Crystal  Symmetry  Method  Remark  Highest optical phonon frequency at Γ [cm-1]
Ba2NdMoO6  P-1  r²SCAN+U  without LO-TO splitting  779